trigonal MgPbSnSe3 in No. 156; PBEsol; formation energy: -0.71 eV/atom
orthorhombic SrCaAg3 in No. 63; PBEsol+D3(BJ) (remark: doubtful: it includes the strain energy of another functional's geometry); formation energy: -0.19 eV/atom
monoclinic WMoVSe6 in No. 8, two-dimensional (2D) nanosheet, 1 ML; r2SCAN (remark: doubtful: it includes the strain energy of another functional's geometry); formation energy: -0.70 eV/atom
orthorhombic Ce3UB3C5 in No. 25; HSE06 (remark: doubtful: it includes the strain energy of another functional's geometry); formation energy: -0.45 eV/atom
monoclinic AuSb2S2 in No. 11, two-dimensional (2D) nanosheet, 1 ML; r2SCAN+SOC (remark: doubtful: it includes the strain energy of another functional's geometry); formation energy: -0.08 eV/atom
tetragonal Pd4Te in No. 114; vdW-DF3-opt1 (remark: doubtful: it includes the strain energy of another functional's geometry); formation energy: -0.11 eV/atom
rhombohedral CuNbO3 in No. 148; AM05 (remark: doubtful: it includes the strain energy of another functional's geometry); formation energy: -1.99 eV/atom
Ba4Nb2O9 in P63/m; LDA (remark: doubtful: it includes the strain energy of another functional's geometry); formation energy: -3.19 eV/atom
orthorhombic Pt3Cu2In in No. 65; PET-OMat-S (machine-learned potential); formation energy: -0.28 eV/atom
rhombohedral Co3AgCu3 in No. 160; MS-PBEl (remark: doubtful: it includes the strain energy of another functional's geometry); formation energy: 0.10 eV/atom
orthorhombic CsPbI2Cl in No. 31; r2SCAN; formation energy: -1.48 eV/atom
rhombohedral V3RuTe6 in No. 148; AM05 (remark: not the ground state; doubtful: it includes the strain energy of another functional's geometry); formation energy: -0.23 eV/atom
monoclinic Cd3Mg2ZnSe5Te in No. 8; PBEsol; formation energy: -0.72 eV/atom
monoclinic W4S6TeSe in No. 6; BEEF-vdW; formation energy: -0.68 eV/atom
Co6Pd2Ni in C2/m; r2SCAN (remark: doubtful: it includes the strain energy of another functional's geometry); formation energy: 0.03 eV/atom
IrNiSe4 in C2/m, sheet, 1 layer; rVV10; formation energy: -0.07 eV/atom